Simulation summary

With LDA+U, by the generalised Bloch theorem, we obtain for NiFe2O4 (I212121) a gain of a spin spiral over the lowest collinear order, by the generalised Bloch theorem of 9.8 meV per magnetic atom.